Si-site As (AsSi) in orthorhombic magnesium silicon nitride (Pna2_1) (substituted fraction x = 1/8) was studied in r2SCAN, where its net spin moment of the cell equals 1 μB and its largest spin moment on one atom equals 0.290 μB.
A (010)-oriented surface of orthorhombic AuTa2 (Fmmm) (thickness t = 10.6 Å) was studied in r²SCAN+D3(BJ)-ATM+SOC, where its surface energy equals 2.57 J/m².
Within HSE06, MgGa2HfO6 (R3) is found to have a theoretical band gap of 5.45 eV.
Within LDA, Si-site Fe (FeSi) in monoclinic Si2CN4 (Pc) (substituted fraction x = 1/8) (remark: doubtful: it includes the strain energy of another functional's geometry) is found to have a substitution energy of 5.66 eV.
monoclinic InScF4 (C2/c) was studied in DD-RSH-CAM, where its theoretical widest gap near the Fermi level equals 4.819 eV and its theoretical gap between filled and empty levels equals 4.819 eV.
Within HSE06, monoclinic WSb2S (C2/m) is found to have a density of states within about 0.2 eV of the Fermi level of 0.138 states/eV per atom.
A neutral C-on-N antisite defect (CN) in tetragonal FeHgC4N4S4 (I-4) (cell size N_atoms = 28) was studied in PBEsol, where its mean outward shift of the defect site's first shell of neighbours equals 0.008 Å and its largest shift of a host atom equals 0.243 Å.
Within LDA, the (110) surface of Mn2As2O7 (C2/m) (5.2 Å film) (remark: not the ground state) is found to have a net moment of 0.91 μB per atom.
A neutral S self-interstitial (S_i) in tetragonal Y2SiS (I4_1/amd) (cell size N_atoms = 32) was studied in HSE06, where its density of states within about 0.4 eV of the Fermi level equals 0.168 states/eV per atom.
tetragonal PdCoLaSb2 (P4/nmm) was studied in SCAN+rVV10 (remark: doubtful: it includes the strain energy of another functional's geometry), where its energy of formation equals -0.83 eV per atom.
monoclinic CrMn4RbS8 (Cm) was studied in SevenNet-l3i5 (machine-learned potential), where its transverse speed of sound in a polycrystal equals 2.221 km/s and its elastic Debye temperature equals 265.7 K.
The (010) surface of BaPdIn (C2/m) (7.1 Å film) was studied in r²SCAN+SOC, where its density of states within about 0.2 eV of the Fermi level equals 0.531 states/eV per atom.
B substituting for N (next to 4 Ti and 2 Zr) in HfZr2Ti3N6 (P2/m) (1 in 12) was studied in PBEsol, where its density of states within about 0.4 eV of the Fermi level equals 0.384 states/eV per atom.
The (100) surface of Ti5In2Bi (I4/mmm) (8.4 Å film) was studied in HISS, where its theoretical band gap equals 0.00 eV.
orthorhombic NiPtZr2 (Pmn2_1) was studied in HSE06, where its energy of formation equals -0.85 eV per atom.
monoclinic Ga2SeSTe (Cc) was studied in DD-PBE0, where its theoretical band gap equals 2.78 eV.
Within GAM, a (001) surface slab of Ir2O2F3 (~11 Å thick, indexed on the ordered crystal's axes, outermost F replaced by Cl) is found to have a theoretical band gap of 0.00 eV.
Within r2SCAN, Mg6Sc6Zr2Ti (Fmmm) is found to have a theoretical band gap of 0.00 eV.
Ta12Sn3Au (Fm-3) was studied in HSE06, where its theoretical band gap equals 0.00 eV.
A neutral Zn-on-Cd antisite defect (ZnCd) in orthorhombic Zn2CdMgSe4 (Pmm2) (cell size N_atoms = 32) was studied in HSE06, where its mean outward shift of the defect site's first shell of neighbours equals -0.145 Å and its largest shift of a host atom equals 0.159 Å.
Within r²SCAN+SOC, a neutral Mo-site vacancy (VMo) (8-fold site) in tetragonal CuMo4Nb5 (P4/mmm) (40-atom supercell, elemental reference states) (remark: doubtful: it includes the strain energy of another functional's geometry) is found to have a defect formation energy of 3.05 eV.
orthorhombic Au3LaSr (Cmcm) was studied in vdW-DF3-opt1, where its density of states within about 0.2 eV of the Fermi level equals 0.531 states/eV per atom.
Within r²SCAN+D3(BJ), monoclinic Sn3HfS4Se4 (Cm) is found to have a theoretical band gap of 0.74 eV.
Within PBEsol, Cr-site Sn (SnCr) (next to 4 Cr and 4 Ti) in cubic MnCr2Ti (F-43m) (substituted fraction x = 1/16) is found to have a substitution energy of 1.01 eV.